First-principles data

compound, symmetry, system, theory, remark, result
actinium iron nitride (Ac2FeN3), "Immm, orthorhombic", "ruthenium substitutional on iron, substitution level 1/6", HSE06, -, net spin moment of the cell 2 μB; largest spin moment on one atom 2.820 μB
ordered Sn0.25Ge0.75O2, "C2, monoclinic", "aluminum substitutional on germanium (site 2 of 2), substitution level 1/6", PBEsol, -, net spin moment of the cell 1 μB; largest spin moment on one atom 0.184 μB
stishovite (SiO2), "P42/mnm, tetragonal", "sodium substitutional on silicon, 25% Na-doped", PBEsol, -, net spin moment of the cell 3 μB; largest spin moment on one atom 0.571 μB
lanthanum nickel indium sulfide (La3NiInS7), "P63, hexagonal", "chlorine substitutional on sulfur (site 1 of 3), substitution level 1/14", r2SCAN, not the ground state, net spin moment of the cell 3 μB
FeCo4Ga3 intermetallic, "P4/mmm, tetragonal", "neutral cobalt on the gallium site (8-fold site), supercell size: 32 atoms", PBEsol, doubtful, net spin moment of the cell 25.14 μB
ordered Sb2S0.5Te2.5, -, "arsenic substitutional on tellurium (site 3 of 3) in a sheet, substitution level 1/10", HISS, doubtful, net spin moment of the cell 0.500 μB; largest spin moment on one atom 0.139 μB
Ba2PrSbO6, R-3, "neutral Pr vacancy, 40-atom cell", MGGAC, -, net spin moment of the cell 3 μB; largest spin moment on one atom 1.177 μB
CdO, Fm-3m, "Er substituting for Cd, 1 in 16", HSE06, -, net spin moment of the cell 2.963 μB; largest spin moment on one atom 2.911 μB
calcium yttrium selenide (CaY2Se4), "P2/m, monoclinic", "neutral selenium monovacancy (5-fold site), supercell size: 28 atoms", r2SCAN, -, net spin moment of the cell 0.000 μB; largest spin moment on one atom 0.042 μB
titanium tin sulfide (TiSn3S8), "P-3m1, trigonal", "bromine substitutional on sulfur (site 3 of 4), substitution level 1/24", HSE06+D3(BJ), doubtful, net spin moment of the cell 0.500 μB; largest spin moment on one atom 0.062 μB
strontium bismuth oxide (SrBi2O6), "P-31m, trigonal", "sodium substitutional on bismuth, substitution level 1/6", vdW-DF-cx, -, net spin moment of the cell 4 μB; largest spin moment on one atom 0.557 μB
wurtz-stannite Cu2CdSiS4, -, "manganese substitutional on silicon, substitution level 1/4", r2SCAN, -, net spin moment of the cell 3 μB; largest spin moment on one atom 3.692 μB
FeIr3Rh12, P4/mmm, -, HSE06, -, net spin moment of the cell 4.743 μB; largest spin moment on one atom 3.758 μB
β-Lu2Si2O7, -, "bismuth substitutional on silicon, substitution level 1/8", WC, -, net spin moment of the cell 1 μB; largest spin moment on one atom 0.332 μB
NaCaClBr2, "Cmcm, orthorhombic", "tellurium substitutional on bromine, substitution level 1/12", HLE17, -, net spin moment of the cell 0.999 μB; largest spin moment on one atom 0.492 μB
neptunium sulfide (NpS2), "P4/nmm, tetragonal", "arsenic substitutional on sulfur (8-fold site), substitution level 1/16", HSE06, -, net spin moment of the cell 30.99 μB; largest spin moment on one atom 3.524 μB
Al2TeSe4, "I4/m, tetragonal", "neutral aluminum monovacancy, supercell size: 28 atoms", optB88-vdW, doubtful, net spin moment of the cell 0.005 μB; largest spin moment on one atom 0.001 μB
rubidium zinc germanide (Rb2ZnGe), "Cmcm, orthorhombic", "neutral rubidium self-interstitial, supercell size: 32 atoms", HSE06, doubtful, net spin moment of the cell 1 μB
Na2CdTiO4, I-4, "P substituting for O, 1 in 16", r²SCAN+D3(BJ)-ATM, -, net spin moment of the cell 1 μB; largest spin moment on one atom 0.486 μB
NbVI6, P-31m, "neutral Li interstitial, 24-atom cell", r²SCAN+D3(BJ), -, net spin moment of the cell 4.999 μB; largest spin moment on one atom 2.582 μB
MgTa3Fe8 intermetallic, "P3m1, trigonal", "neutral iron monovacancy (site 2 of 4), supercell size: 36 atoms", PBEsol, "doubtful: the cells may be in different spin or electronic states, so their differences needn't come from the stated change", net spin moment of the cell 19.85 μB
strontium titanium oxide (SrTiO3), "Imma, orthorhombic", "nitrogen substitutional on oxygen (5-fold site), 16.7% N-doped", mTASK, -, net spin moment of the cell 1 μB; largest spin moment on one atom 0.661 μB
ZrTiSi2O8, "Cm, monoclinic", "tantalum substitutional on titanium, substitution level 1/4", r²SCAN+D3(BJ)-ATM, -, net spin moment of the cell 1 μB; largest spin moment on one atom 0.479 μB
sodium bismuth titanium oxide (NaBiTi2O6), "P4mm, tetragonal", "neutral sodium monovacancy, supercell size: 40 atoms", r²SCAN+D3(BJ)-ATM, "doubtful: the moment doesn't fit the electron count, so bands are partly filled on this k-mesh", net spin moment of the cell 0.813 μB; largest spin moment on one atom 0.065 μB
lanthanum tungsten oxide (La2W2O9), "P-1, triclinic", "hafnium substitutional on lanthanum (site 2 of 2), substitution level 1/4", PBEsol, -, net spin moment of the cell 1 μB
2H-BaNiO3, -, "molybdenum substitutional on nickel, substitution level 1/6", r²SCAN+rVV10, -, net spin moment of the cell 2 μB; largest spin moment on one atom 0.772 μB
uranium palladium sulfide (UPd2S4), "C2/c, monoclinic", "selenium substitutional on sulfur, substitution level 1/16", PBEsol, "doubtful: the moment doesn't fit the electron count, so bands are partly filled on this k-mesh", net spin moment of the cell 7.89 μB; largest spin moment on one atom 1.854 μB
layered perovskite Sr2TiO4, -, "phosphorus substitutional on oxygen (next to 2 Ti), substitution level 1/20", PBEsol, -, net spin moment of the cell 1 μB; largest spin moment on one atom 0.278 μB
Mg4Zn4S5Te3, "P3m1, trigonal", "bismuth substitutional on tellurium (site 3 of 3), substitution level 1/9", r²SCAN+D4, "doubtful: the moment doesn't fit the electron count, so bands are partly filled on this k-mesh", net spin moment of the cell 0.750 μB; largest spin moment on one atom 0.180 μB
ilmenite NiTiO3, -, "germanium substitutional on nickel, substitution level 1/8", BEEF-vdW, not the ground state, net spin moment of the cell 12 μB; largest spin moment on one atom 1.427 μB
Sc2MnTeO8, "Cmmm, orthorhombic", "niobium substitutional on tellurium, substitution level 1/4", r2SCAN, -, net spin moment of the cell 11.07 μB; largest spin moment on one atom 2.601 μB
orthorhombic CaZrO3, Pnma, "Ta substituting for Ca, 1 in 8", AM05, -, net spin moment of the cell 0.999 μB; largest spin moment on one atom 0.485 μB